Calculated properties

Si(100)-(2×1), with one H on each dimer atom, reaction Si-H* + ZrCl4 → Si-Cl* + ZrHCl3 (ligand's swap with surface hydrogen), 1.18 nm² cell by transition-state theory on rev-vdW-DF2//r²SCAN+rVV10 (remark: not checked against measurements; the products lie above the transition state) => lg(k/s⁻¹) for passage over the barrier from the adsorbed state at 300 °C 2.8, lg(k/s⁻¹) for passage over the barrier from the adsorbed state at 400 °C 4.2